Relaxed structures from a DFT study of SiH3SiH2 adsorbed on Ru(10-15) precovered with 5.9 Si per nm²

They can include metastable forms and reference structures, such as a clean host or a free molecule. Learned potentials proposed many of the starting structures, and made any amorphous part.

A slab (H5Ru80Si10), relaxed in rev-vdW-DF2 with the first 40 atoms held:
95
Lattice="12.5651 0 0 -1.1695 10.7792 0 0 0 25" pbc="T T F"
Ru 6.883 0.747 6
Ru 6.591 3.442 6
Ru 6.299 6.136 6
Ru 6.006 8.831 6
Ru 0.308 0.034 6.134
Ru 0.016 2.728 6.134
Ru -0.276 5.423 6.134
Ru -0.569 8.118 6.134
Ru 4.544 1.856 6.803
Ru 4.252 4.551 6.803
Ru 3.96 7.246 6.803
Ru 3.667 9.941 6.803
Ru 10.535 1.143 6.937
Ru 10.242 3.838 6.937
Ru 9.95 6.533 6.937
Ru 9.657 9.227 6.937
Ru 2.498 0.271 7.607
Ru 2.205 2.966 7.607
Ru 1.913 5.661 7.607
Ru 1.621 8.355 7.607
Ru 8.196 2.252 7.741
Ru 7.903 4.947 7.741
Ru 7.611 7.642 7.741
Ru 7.318 10.337 7.741
Ru 0.159 1.381 8.411
Ru -0.134 4.075 8.411
Ru -0.426 6.77 8.411
Ru -0.718 9.465 8.411
Ru 6.149 0.667 8.544
Ru 5.857 3.362 8.544
Ru 5.564 6.057 8.544
Ru 5.272 8.752 8.544
Ru 10.385 2.49 9.214
Ru 10.092 5.185 9.214
Ru 9.8 7.88 9.214
Ru 9.508 10.574 9.214
Ru 3.81 1.777 9.348
Ru 3.518 4.471 9.348
Ru 3.225 7.166 9.348
Ru 2.933 9.861 9.348
Ru 8.298 0.911 10.008
Ru 7.998 3.6 10.007
Ru 7.731 6.282 9.979
Ru 7.426 8.983 9.983
Ru 1.769 0.192 10.176
Ru 1.481 2.888 10.184
Ru 1.18 5.58 10.18
Ru 0.895 8.274 10.179
Ru 5.415 7.398 10.842
Ru 5.124 10.11 10.835
Ru 6.012 2.041 10.873
Ru 5.719 4.695 10.861
Ru 11.964 1.3 10.96
Ru 11.676 3.993 10.958
Ru 11.378 6.684 10.965
Ru 11.1 9.384 10.95
Ru 3.97 0.416 11.556
Ru 3.695 3.127 11.567
Ru 3.387 5.826 11.564
Ru 9.031 7.802 11.646
Ru 3.103 8.513 11.573
Ru 8.74 10.488 11.64
Ru 9.609 2.41 11.664
Ru 9.316 5.093 11.664
Ru 1.539 1.524 12.507
Ru 1.246 4.23 12.507
Ru 0.956 6.934 12.504
Ru 0.68 9.599 12.491
Ru 7.63 0.799 12.594
Ru 7.055 6.291 12.602
Ru 6.699 8.913 12.598
Ru 7.391 3.496 12.962
Ru 11.788 2.635 13.202
Ru 11.492 5.341 13.202
Ru 11.191 8.046 13.182
Ru 10.91 10.71 13.175
Ru 4.699 7.36 13.337
Ru 4.422 9.982 13.312
Ru 5.151 1.842 13.499
Ru 4.795 4.643 13.543
Si 9.933 1.038 13.701
Si 9.675 3.768 13.748
Si 9.328 6.5 13.713
Si 8.96 9.164 13.742
Si 3.269 0.297 13.848
Si 2.964 3.031 13.843
Si 2.668 5.799 13.852
Si 2.473 8.441 13.894
Si 6.839 5.165 14.619
Si 7.011 2.284 15.015
H 5.374 1.695 15.172
H 5.119 4.714 15.183
H 7.819 1.179 15.629
H 7.266 5.41 16.026
H 6.775 3.142 16.238

A slab (H5Ru80Si10), relaxed in rev-vdW-DF2 with the first 40 atoms held:
95
Lattice="12.5651 0 0 -1.1695 10.7792 0 0 0 25" pbc="T T F"
Ru 6.883 0.747 6
Ru 6.591 3.442 6
Ru 6.299 6.136 6
Ru 6.006 8.831 6
Ru 0.308 0.034 6.134
Ru 0.016 2.728 6.134
Ru -0.276 5.423 6.134
Ru -0.569 8.118 6.134
Ru 4.544 1.856 6.803
Ru 4.252 4.551 6.803
Ru 3.96 7.246 6.803
Ru 3.667 9.941 6.803
Ru 10.535 1.143 6.937
Ru 10.242 3.838 6.937
Ru 9.95 6.533 6.937
Ru 9.657 9.227 6.937
Ru 2.498 0.271 7.607
Ru 2.205 2.966 7.607
Ru 1.913 5.661 7.607
Ru 1.621 8.355 7.607
Ru 8.196 2.252 7.741
Ru 7.903 4.947 7.741
Ru 7.611 7.642 7.741
Ru 7.318 10.337 7.741
Ru 0.159 1.381 8.411
Ru -0.134 4.075 8.411
Ru -0.426 6.77 8.411
Ru -0.718 9.465 8.411
Ru 6.149 0.667 8.544
Ru 5.857 3.362 8.544
Ru 5.564 6.057 8.544
Ru 5.272 8.752 8.544
Ru 10.385 2.49 9.214
Ru 10.092 5.185 9.214
Ru 9.8 7.88 9.214
Ru 9.508 10.574 9.214
Ru 3.81 1.777 9.348
Ru 3.518 4.471 9.348
Ru 3.225 7.166 9.348
Ru 2.933 9.861 9.348
Ru 8.299 0.905 10.008
Ru 8.016 3.598 9.978
Ru 7.719 6.287 10.006
Ru 7.426 8.984 10.003
Ru 1.77 0.191 10.177
Ru 1.476 2.888 10.18
Ru 1.179 5.581 10.179
Ru 0.89 8.277 10.18
Ru 5.406 7.4 10.835
Ru 6.001 2.011 10.867
Ru 5.713 4.709 10.851
Ru 5.125 10.105 10.85
Ru 11.973 1.296 10.955
Ru 11.682 3.996 10.964
Ru 11.386 6.688 10.962
Ru 11.098 9.382 10.959
Ru 3.973 0.432 11.556
Ru 3.677 3.127 11.56
Ru 3.384 5.838 11.56
Ru 9.033 7.795 11.649
Ru 3.099 8.501 11.561
Ru 9.616 2.404 11.652
Ru 9.329 5.104 11.652
Ru 8.742 10.492 11.65
Ru 1.537 1.533 12.506
Ru 1.253 4.226 12.524
Ru 0.952 6.921 12.506
Ru 0.671 9.609 12.519
Ru 7.641 0.815 12.573
Ru 7.354 3.523 12.631
Ru 7.029 6.238 12.589
Ru 6.731 8.896 12.585
Ru 11.772 2.635 13.191
Ru 11.473 5.341 13.195
Ru 11.181 8.031 13.184
Ru 10.894 10.721 13.181
Ru 4.71 7.324 13.316
Ru 4.402 9.963 13.447
Ru 5.267 1.917 13.52
Ru 4.923 4.678 13.469
Si 9.876 1.057 13.741
Si 9.598 3.767 13.719
Si 9.273 6.474 13.748
Si 8.973 9.152 13.746
Si 3.281 0.364 13.827
Si 3.013 3.032 13.837
Si 2.703 5.775 13.855
Si 2.439 8.424 13.853
Si 6.524 3.478 14.806
H 5.129 9.704 14.965
H 5.476 4.913 15.063
Si 6.101 0.635 15.37
H 7.477 0.787 15.944
H 7.057 3.549 16.201
H 5.214 0.493 16.572

A slab (H5Ru80Si10), relaxed in rev-vdW-DF2 with the first 40 atoms held:
95
Lattice="12.5651 0 0 -1.1695 10.7792 0 0 0 25" pbc="T T F"
Ru 6.883 0.747 6
Ru 6.591 3.442 6
Ru 6.299 6.136 6
Ru 6.006 8.831 6
Ru 0.308 0.034 6.134
Ru 0.016 2.728 6.134
Ru -0.276 5.423 6.134
Ru -0.569 8.118 6.134
Ru 4.544 1.856 6.803
Ru 4.252 4.551 6.803
Ru 3.96 7.246 6.803
Ru 3.667 9.941 6.803
Ru 10.535 1.143 6.937
Ru 10.242 3.838 6.937
Ru 9.95 6.533 6.937
Ru 9.657 9.227 6.937
Ru 2.498 0.271 7.607
Ru 2.205 2.966 7.607
Ru 1.913 5.661 7.607
Ru 1.621 8.355 7.607
Ru 8.196 2.252 7.741
Ru 7.903 4.947 7.741
Ru 7.611 7.642 7.741
Ru 7.318 10.337 7.741
Ru 0.159 1.381 8.411
Ru -0.134 4.075 8.411
Ru -0.426 6.77 8.411
Ru -0.718 9.465 8.411
Ru 6.149 0.667 8.544
Ru 5.857 3.362 8.544
Ru 5.564 6.057 8.544
Ru 5.272 8.752 8.544
Ru 10.385 2.49 9.214
Ru 10.092 5.185 9.214
Ru 9.8 7.88 9.214
Ru 9.508 10.574 9.214
Ru 3.81 1.777 9.348
Ru 3.518 4.471 9.348
Ru 3.225 7.166 9.348
Ru 2.933 9.861 9.348
Ru 8.307 0.902 9.993
Ru 8.014 3.597 9.99
Ru 7.715 6.29 9.988
Ru 7.429 8.986 9.997
Ru 1.769 0.192 10.193
Ru 1.468 2.889 10.192
Ru 1.175 5.585 10.198
Ru 0.887 8.269 10.195
Ru 5.998 2.011 10.842
Ru 5.704 4.708 10.843
Ru 5.41 7.404 10.847
Ru 5.122 10.103 10.844
Ru 11.97 1.288 10.968
Ru 11.677 4.011 10.999
Ru 11.394 6.685 10.974
Ru 11.091 9.382 10.984
Ru 3.971 0.431 11.567
Ru 9.609 2.402 11.646
Ru 3.676 3.125 11.563
Ru 9.317 5.101 11.64
Ru 3.384 5.82 11.568
Ru 9.02 7.794 11.643
Ru 3.096 8.518 11.567
Ru 8.743 10.495 11.64
Ru 1.55 1.53 12.498
Ru 1.288 4.208 12.489
Ru 0.674 9.642 12.495
Ru 7.581 0.825 12.596
Ru 7.28 3.512 12.589
Ru 6.984 6.213 12.597
Ru 1.06 6.935 12.602
Ru 6.701 8.907 12.595
Ru 10.888 10.733 13.191
Ru 5.276 1.931 13.347
Ru 11.742 2.593 13.28
Ru 11.081 8.087 13.308
Ru 4.415 10.035 13.345
Ru 5.001 4.62 13.351
Ru 11.396 5.287 13.381
Ru 4.694 7.33 13.359
Si 9.809 1.044 13.742
Si 9.461 3.737 13.716
Si 9.187 6.447 13.705
Si 8.899 9.194 13.745
Si 3.335 0.364 13.881
Si 3.063 3.047 13.876
Si 2.836 5.713 13.887
Si 2.519 8.511 13.886
Si -0.006 6.852 14.702
H -0.226 2.354 14.877
H 11.52 8.312 14.934
Si 12.119 4.026 15.284
H 0.906 4.193 15.917
H 0.501 6.935 16.108
H 11.182 3.856 16.442
